Calculated properties

With DFT (PBE), we obtain for AlAs2Ga4InP4 (Cm, no. 8) a hole mass (harmonic mean over directions) of 0.199 m_e.
With DFT (PBEsol), we obtain for AlRh3 (P63/mmc, no. 194) a formation energy of -0.46 eV per atom.
With DFT (PBEsol), we obtain for a (001)-cut slab of MoW (~10 Å thick ({211} of the parent cubic lattice), outermost W replaced by V) a density of states within about 0.2 eV of the Fermi level of 0.893 states/eV per atom.
Calculations on CsK3Na4Se4 (P-43m) with RPBE yield a hole mass (harmonic mean over directions) of 3.402 m_e.
With HSE06@PBE, we obtain for AsI2KSr2 (P-6m2, no. 187) a calculated band gap of 1.69 eV.
With DFT (PBE), we obtain for Al2As4Ga3P (R3m, no. 160) an electron effective mass of 0.06 electron masses.
With vdW-DF-C09, we obtain for ScSi4V (F222, no. 22) (remark: doubtful: it includes the strain energy of another functional's geometry) a formation energy of -0.46 eV per atom.
Calculations on Cd4F3H5 (P-43m, no. 215) with DFT (r2SCAN) yield a hole mass (harmonic mean over directions) of 0.494 m_e and a highest zone-centre vibration of the computed cell of 1043 cm⁻¹.